Calculated properties

potassium copper manganese sulfide (KCuMnS$_{2}$) (#67) | r²SCAN | heat of formation: -1.0 eV atom⁻¹
Sc4CuGa3 (Pmm2) | r²SCAN | n(Sc 3d) per atom summed over filled states: 1.8 | occupied Sc 3d band centre relative to E$_{F}$: -1.51 eV | n(Cu 3d) per atom summed over filled states: 9.7 | occupied Cu 3d band centre relative to E$_{F}$: -3.36 eV | n(Ga 4s) per atom summed over filled states: 1.2 | occupied Ga 4s band centre relative to E$_{F}$: -6.55 eV
AuSn$_{4}$SeS$_{2}$ (#10) | r²SCAN | modulus of elasticity in shear: 21.6 GPa | modulus of elasticity: 57.7 GPa | Poisson's coefficient ν: 0.34 | mass density: 6.97 g/cm3 | bulk modulus (K): 58.0 GPa | universal anisotropic index: 2.2
Mg-Ti-Rh compound Mg$_{2}$TiRh$_{3}$ (#123) | r²SCAN | average Bader volume per Mg atom: 5.2 Å^3 | average Bader volume per Ti atom: 9.1 Å^3 | average Bader volume per Rh atom: 22.9 Å^3
titanium tin nitride (Ti$_{5}$Sn$_{2}$N$_{3}$) (#166) | r²SCAN | n(N 2p) per atom summed over filled states: 4.2 | occupied N 2p band centre relative to E$_{F}$: -5.63 eV
Hf-Ti-Pd compound Hf$_{2}$TiPd$_{9}$ (#123) | r²SCAN | minimum Pd–Pd interatomic distance: 2.76 angstrom | shortest Ti–Pd distance: 2.76 angstrom | shortest Hf–Pd distance: 2.80 angstrom
strontium palladium neptunium selenide (SrPdNpSe$_{3}$) (#11) | r²SCAN+rVV10 | abs(m$_{spin}$) on Np (SOC): 3.25 Bohr magnetons | total spin magnetic moment with spin-orbit coupling: 3.31 μB per formula unit
manganese indium gallium oxide (MnInGaO$_{4}$) (#74) | HSE06 | computed smallest direct gap: 1.44 eV